Simulation summary

With r²SCAN+SOC, we obtain for a neutral Zr-site vacancy in hexagonal Zr2RuGa3 in P6_3/mmc, no. 194 (cell size N_atoms = 36) a density of states within about 0.4 eV of the Fermi energy of 0.554 states/eV per atom.

With DFT-PBEsol, we obtain for Ag substituting for Cu in RuIrCuAl in P4mm (1 in 8) a density of states within about 0.4 eV of the Fermi energy of 0.714 states/eV per atom.

Calculations on hexagonal SrMgCu2 in P6_3/mmc, no. 194 with rev-vdW-DF2 yield a density of states within about 0.4 eV of the Fermi energy of 0.464 states/eV per atom.

Calculations on neutral interstitial C in tetragonal Ag9Al2Sn in P4/mmm, no. 123 (cell size N_atoms = 24) with DFT-PBEsol yield a density of states within about 0.4 eV of the Fermi energy of 0.282 states/eV per atom.

With DFT-HSE06, we obtain for Sc6MnGa5 in Immm a density of states within about 0.4 eV of the Fermi energy of 0.285 states/eV per atom.

Calculations on Pd substituting for Pt (site 1 of 4) in Ca2Pt7ZnP3 in I-4m2 (1 in 14) with DFT-PBEsol yield a density of states within about 0.4 eV of the Fermi energy of 0.323 states/eV per atom.

Calculations on a Ga-on-Sn substitution in monoclinic Pd6SnBi2 in Cm, no. 8 (1-in-4 replacement) with DFT-PBEsol yield a density of states within about 0.4 eV of the Fermi energy of 0.417 states/eV per atom.

Calculations on CuNi5Se8 in F-43m with BEEF-vdW yield a density of states within about 0.4 eV of the Fermi energy of 0.679 states/eV per atom.

Calculations on a neutral Fe-on-Si antisite in TiFeSi in Pnma (24-atom cell) with DFT-HSE06 yield a density of states within about 0.4 eV of the Fermi energy of 0.205 states/eV per atom.

With DFT-PBEsol, we obtain for an Au-on-Nb substitution in cubic Nb3Ir in Pm-3n, no. 223 (1-in-24 replacement) a density of states within about 0.4 eV of the Fermi energy of 0.761 states/eV per atom.

Calculations on trigonal GaAl5 in P-3m1, no. 164 with DFT-PBEsol yield a density of states within about 0.4 eV of the Fermi energy of 0.415 states/eV per atom.

Calculations on Ni substituting for Fe (12-fold site) in Fe5GaP in P4/mmm (1 in 20) with DFT-PBEsol yield a density of states within about 0.4 eV of the Fermi energy of 0.836 states/eV per atom, a degree of spin polarisation around EF of -61.90 %, a cell spin magnetic moment of 37.61 Bohr magnetons and a largest local magnetic moment (spin contribution) of 2.356 Bohr magnetons.